First-principles data

crystal & case & method & remark & thermochemical threshold energy at 0 K [eV] \\
\hline
reaction GaH₂F(g) + e⁻ → GaH₂⁺(g) + F(g) + 2e⁻ & - & B2GP-PLYP-D3(BJ)//ωB97X-D3(BJ) & not checked against measurements & 12.65 \\
gas-phase dissociative electron attachment e⁻ + Sn(SMe)4 → Sn(SMe)3⁻ + SMe & - & ωB97M-V//ωB97X-D3(BJ) & not checked against measurements & -0.11 \\
F-loss channel forming SiHFI⁻ in DEA to gaseous SiHF₂I & - & B2GP-PLYP-D3(BJ)//ωB97X-D3(BJ) & not checked against measurements & 4.32 \\
gas-phase ion-pair formation e⁻ + nPr → C2H4⁺ + CH3⁻ + e⁻ & parent molecule: propyl radical & B2GP-PLYP-D3(BJ)//ωB97X-D3(BJ) & not checked against measurements & 11.30 \\
the gas-phase dissociative ionization e⁻ + BeI2 → BeI + I⁺ + 2 e⁻ & - & PBE0-D3(BJ)//ωB97X-D3(BJ) & not checked against measurements & 14.30 \\
gas-phase reaction e + SiCl₂BrI → SiClBrI + Cl⁺ + 2e & - & B2GP-PLYP-D3(BJ)//ωB97X-D3(BJ) & not checked against measurements & 17.29 \\
the gas-phase ion-pair formation e⁻ + AlH2I → AlH2⁺ + I⁻ + e⁻ & - & B2GP-PLYP-D3(BJ)//ωB97X-D3(BJ) & not checked against measurements & 7.75 \\
gas-phase dissociative ionization e⁻ + SiF3(OMe) → SiF3 + OCH3⁺ (rearranged) + 2 e⁻ & - & ωB97M-V//ωB97X-D3(BJ) & not checked against measurements & 12.56 \\
reaction YH₂(NH₂)(g) + e⁻ → YH(NH₂)⁺(g) + H⁻(g) + e⁻ & - & B2GP-PLYP-D3(BJ)//ωB97X-D3(BJ) & not checked against measurements & 8.23 \\
gas-phase dissociative ionization e⁻ + ZnH(hmds) → Zn(hmds) + H⁺ + 2 e⁻ & hmds: bis(trimethylsilyl)amido & r2SCAN-D4//ωB97X-D3(BJ) & not checked against measurements & 17.03 \\
F-loss channel forming SiF₂I⁻ in DEA to gaseous SiF₃I & - & r2SCAN-D4//ωB97X-D3(BJ) & not checked against measurements & 3.89 \\
loss of H⁻ from C₂H₅I on gas-phase electron attachment to leave neutral CH₂ICH₂ & parent molecule: iodoethane & CCSD(T)//ωB97X-D3(BJ) & not checked against measurements & 3.36 \\
the gas-phase dissociative electron attachment e⁻ + BCl2 → BCl⁻ + Cl & - & PBE0-D3(BJ)//ωB97X-D3(BJ) & not checked against measurements & 3.65 \\
gas-phase dissociative ionization e⁻ + TiMeF → TiMe + F⁺ + 2 e⁻ & - & PBE0-D3(BJ)//ωB97X-D3(BJ) & not checked against measurements & 23.66 \\
gas-phase dissociative ionization e⁻ + In(EtCp)Me → In(EtCp) + CH3⁺ + 2 e⁻ & - & B2GP-PLYP-D3(BJ)//ωB97X-D3(BJ) & not checked against measurements & 9.91 \\
the gas-phase dissociative electron attachment e⁻ + IrF(NH2) → Ir(NH2) + F⁻ & - & r2SCAN-D4//ωB97X-D3(BJ) & not checked against measurements; a ground state's spin is unsure & 1.63 \\